Simulation summary

optB88-vdW run on silver aluminum sulfide (AgAl₂S₄) (P4̄2m) finished: volume = 22 Å³/atom